[DFT-HSE06] As dangling bond (backed by two Ga) with Se in place of the As near the interface of Al2O3 on As-terminated GaAs(001), 0.7 Å beneath the top (001) surface of GaAs, As-terminated, in contact with Al₂O₃, interface 1 (remark: one site in one model; shallow levels aren't counted): stable charge state across the GaAs band gap = 0.00 e